PdPtSi2 in P21/m, monoclinic was studied in PBE, where its E_form equals -0.62 eV per atom.
Zn8S4Se3Te in P3m1 was studied in r²SCAN, where its unit cell dimension a equals 3.949 Å, its c equals 25.83 Å, its D_calc equals 4.837 g/cm3 and its mean nearest-neighbour (NN) spacing equals 2.384 Å.